Calculated properties

With RPBE, we obtain for the LuAgPb(11-21) surface (space group P-62m) a barrier to splitting adsorbed NH3 in RPBE of 0.97 eV, a barrier to splitting gaseous NH3 in RPBE of 0.00 eV, an energy of NH3's fragments side by side in RPBE of -2.02 eV, a transition-state energy for splitting NH3 in RPBE of -0.01 eV and an adsorption energy of whole NH3 in RPBE of -0.99 eV.
With PBEsol, we obtain for HfO2: monoclinic HfO2 with 1 F and 2 H added, and 1 O removed, in charge state +1, structure 848003 an energy from the start of 0.29 eV.